Computed values

| Formula | Space group | Functional | Rms displacement along one axis at 298 K (Zn) [Å] | Rms displacement along one axis at 298 K (Te) [Å] |
|---|---|---|---|---|
| ZnTe (zinc telluride) | P6_422, hexagonal | r2SCAN+rVV10 | 0.137 | 0.112 |